Simulation summary

r2SCAN+rVV10 predicts that ordered In0.6Ga0.4P (I-4m2, tetragonal) has a K_0 of 77 GPa.
DFT (PBE) predicts that Sn5Si3 (P-43m) has a K_0 of 49 GPa.